Computed values

compound	symmetry	case	theory	volume [Å3/atom]
CdHg2ZnTe4	No. 160	-	PBEsol	32.7
Si5CGe4	I-4m2	at 3 GPa	HSE12s	18.2